Calculated properties

Si, Sb_{Si}-Se_{Si} pair, net spin 0 μB at charge +1 and 1 μB at charge 0; HISS (remark: it has rearranged away from the named sites; such barriers missed their lab check, and real ones can be far lower); Marcus barrier for electron capture in charge state +1: 0.02 eV
4H-SiC (P63mc), vacancy of C, on the quasi-cubic site of C, net spin 1 μB at charge +1 and 0 μB at charge 0, in a metastable form at charge 0; DD-r2SCAN (remark: a lower electronic state was found; such barriers missed their lab check, and real ones can be far lower); Marcus barrier for electron capture in charge state +1: 0.23 eV; classical barrier to hole trapping by the defect in charge state 0, from configuration-coordinate curves: 0.72 eV; Marcus hole-capture barrier, q = 0: 0.57 eV